First-principles data

| compound | space group | case | method | remark | result |
|---|---|---|---|---|---|
| BaSr2Cu | R3m, #160 | scandium on the strontium site (Sc_Sr) (site 1 of 2), 1 out of 14 | WC | doubtful: it includes the strain energy of another functional's geometry | energy of substitution 0.19 eV |
| (0 0 1) MnFe2 surface | Fmmm, #69 | 11.9 Å thick film | r²SCAN | - | WF 4.99 eV |